Simulation summary

compound & space group & case & functional & band gap of the r2SCAN+U run from which G0W0 starts [eV] \\
\hline
Cu2Cd3O5 & C2/c, No. 15 & start: r²SCAN+U & DFT (r2SCAN+U) & 0.21 \\